First-principles data

Crystal  Symmetry  System  Functional  Energy cost of swapping two nearby atoms [eV]
tetragonal CdO  I4/mcm, no. 140  (Cd_O + O_Cd) defect complex, charge: 0  r2SCAN meta-GGA  7.33